Calculated properties

* the gas-phase dissociative electron attachment e⁻ + Ti(OH)3 → Ti(OH)2 + OH⁻: CCSD(T)//ωB97X-D3(BJ) (remark: not checked against measurements) thermodynamic threshold energy at 0 K 3.45 eV
* the reaction CH2CH(CH2)O* + O* → CH2CH(CH)O* + OH* on Rh(211): rev-vdW-DF2 TS C···H distance (bond cleavage) 1.48 angstrom, d(H–O) at the transition state for the incipient bond 1.20 angstrom, rigid-slab imaginary frequency at the first-order saddle point, given as a positive number 1553 cm^-1, net Bader charge of the adsorbate at the transition state -1.14 e, E$_{ZPE}$(TS) − E$_{ZPE}$(IS) -0.18 eV
* pristine Ru(0001), reaction [C6H6N]* + Ru(dmbd)(CO)3 → [C6H6N]Ru(dmbd)(CO)2* + CO (Ru(dmbd)(CO)3 = tricarbonyl(2,3-dimethylbutadiene)ruthenium) at a full inhibitor layer of aniline (bound by aniline → C6H6N* + ½ H2; 1.9 per nm²), surface cell area 1.57 nm², p = 10 Pa: transition-state theory on r2SCAN+rVV10 (remark: not checked against measurements; from a constrained structure, not a true saddle; with estimated vibrations) log10 of the first-order pre-exponential factor for reaction of the adsorbed species in s⁻¹ at 250 °C 11.7, log10[k(250 °C)/s⁻¹] for the adsorbed precursor state reacting 7.3
* one Ni atom on free-standing monolayer 1T-PtS2 with two S vacancies, one in each face and as close as they can be, where it lands, in a periodic sheet of 46 atoms: r2SCAN+rVV10 highest occupied eigenvalue aligned to the electrostatic vacuum potential on the atom's side -5.96 eV, lowest unoccupied eigenvalue aligned to the electrostatic vacuum potential on the atom's side -5.04 eV
* polar orthorhombic (Pca21) ZrO$_2$ with Ba on 3.12% of the cation sites and Ta on 6.25% of the cation sites, 0 GPa, Zr$_{29}$Ta$_2$BaO$_{64}$ quasirandom supercell, single configuration, single domain, 1-axis on the long axis, 3-axis on the polarization vector as defined from cubic fluorite: r2SCAN+rVV10 (remark: not checked against measurements) piezoelectric tensor element e33 -1.76 C/m2, piezoelectric tensor element e31 -1.99 C/m2, piezoelectric tensor element e32 -1.94 C/m2, piezoelectric tensor element e15 -0.24 C/m2, piezoelectric tensor element e24 0.81 C/m2
* amorphous phase of InGaZnO$_4$ (270 K/ps quench), Zn atom (bonded to 4 O; 3.87 Å from the defect) at an O vacancy holding one H (charge +1; as H on metal; the missing O was bonded to 2 In and 2 Ga; nearest metals Ga at 1.9 Å, In at 2.2 Å, Ga at 2.6 Å, In at 2.8 Å and In at 3.5 Å): LAK on r2SCAN geometries (remark: such values missed their lab check; a learned potential made the glass) nuclear quadrupole coupling constant C_Q of ⁶⁷Zn 17.1 MHz
* aqueous conversion of [Co(C6H5O3)(H2O)4]⁺ (octahedral, quartet, ligand bound by 1 carbonyl O and 1 phenolic O) to [Co(C6H5O3)(H2O)3]⁺ (trigonal bipyramidal, quartet, ligand bound by 1 carbonyl O and 1 phenolic O), balanced by liquid water; ligand, in any protonation state: maltolate: LC-ωPBE-D3(BJ)/SMD//B3LYP-D4 with no outer waters (remark: not checked against measurements) change in standard Gibbs free energy at 25 °C 5.0 kJ/mol
* polar orthorhombic (Pca21) HfO$_2$ with Al on 6.25% of the cation sites and Ta on 6.25% of the cation sites, zero stress, single Hf$_{28}$Al$_2$Ta$_2$O$_{64}$ SQS, homogeneous polarization switching via the tetragonal phase: r2SCAN+rVV10 (remark: this method missed its lab check; the tetragonal structure is distorted; real films switch at far lower fields) homogeneous-switching coercive field from the path's steepest slope, forward 12.0 MV/cm, theoretical intrinsic coercivity from the steepest slope of the polarization-reversal path, backward 14.6 MV/cm
* gaseous tBuSH, name: tert-butanethiol: ωB97X-D3(BJ) distance between bonded carbon and hydrogen atoms 1.102 angstrom, bond distance R(C-C) 1.533 angstrom, distance between bonded carbon and sulfur atoms 1.832 angstrom, distance between bonded sulfur and hydrogen atoms 1.343 angstrom
* Mo(110), with half a layer of O in threefold hollows (2×1), reacted HfCp(NMe2)3 (split into C9H17HfN2 (on Mo and O) and C2H6N (on Mo)), coverage 0.89 per nm²: r2SCAN on r2SCAN+rVV10 geometries (remark: other products may be lower) work function (WF) of the surface with the adsorbed species 3.62 eV
* Ir/W(110) (single adatom, 1.5% biaxial compression): r2SCAN+rVV10 closest W separation at the diffusion saddle point (lowest-barrier hop) 2.38 angstrom, adatom height at the transition state of the easiest hop, relative to the clean surface's outermost atom 1.91 angstrom, Bader charge at the saddle point of the lowest-barrier hop -0.81 e, magnitude of the adatom's Hirshfeld magnetic moment (spin only) at the easiest hop's transition state 0.00 μB
* gas-phase dissociative ionization e⁻ + MgH(NMe2) → MgH⁺ + NMe2 + 2 e⁻: PBE0-D3(BJ)//ωB97X-D3(BJ) (remark: not checked against measurements) thermodynamic threshold energy at 0 K 9.77 eV
* gas-phase reaction RuF5 + SiH4 → RuHF4 + SiH3F: PBE0-D3(BJ) (remark: not checked against measurements; the reactants first form a complex; oxidative addition wasn't searched) one-step enthalpic barrier at 298 K, measured from the isolated reactants -49.2 kJ/mol, entropic term ΔS‡ of the one-step barrier at 298 K and 1 bar, measured from separated reactants -145 J/(mol K)
* gas-phase reaction Si(OCH3)3(CH2CH2CH3) + Si(OH)2(OSiH3)2 → Si(OCH3)2(CH2CH2CH3)(OSi(OH)(OSiH3)2) + CH3OH, second reactant: a molecular model of a geminal silanol; surface modeled: silica: ωB97X-D3(BJ) ΔS‡ (298 K, 1 bar, singlet path, vs. separated reactants) -256.1 J/(mol K), ΔZPE‡ (singlet, relative to separated reactants) 2.9 kJ/mol
* shorted capacitor of wurtzite Al0.67Sc0.33N (0001) on Ti-ended TiN(111) and under Ru(0001), 8 cation planes thick, ordered alloy with zigzag chains of the rarer cation, rock-salt TiN and hcp Ru strained to fit the film, abrupt single-domain model, polarized toward the top interface: HSE06 band edges on the r2SCAN+rVV10 line-up (remark: this method missed its lab check; the bottom electrode is strained by up to 5.6%) electron barrier Φ$_e$ at the interface with negative bound polarization charge 1.03 eV, Φ$_n$ (P pointing toward the interface) 1.97 eV, p-type SBH (polarization away from the interface) 3.25 eV, φ$_{Bp}$ at the interface where P points from the film into the electrode 2.30 eV
* single Cu adatom on a free-standing pristine 1T-ZrS$_2$ monolayer: HSE06+rVV10 on r2SCAN+rVV10 geometries (remark: not checked against measurements; may not be converged) E$_b$ for penetration through the sheet, from the landing site 2.57 eV